{"formula": "rhombohedral Cd7STe6", "sg": "R3m", "xc": "Stillinger-Weber (force field)", "lowest optical phonon at the zone centre (negative if imaginary) [cm⁻¹]": 23.02}
{"formula": "orthorhombic UBC (uranium borocarbide)", "sg": "Cmcm", "case": "+1.6% biaxial strain in the (001) plane", "xc": "DFT (PBEsol)", "density of states within about 0.2 eV of the Fermi level [states/eV per atom]": 1.185, "energy relative to the unstrained cell [meV/atom]": 8.752, "mean in-plane stress, positive in tension [GPa]": 7.243}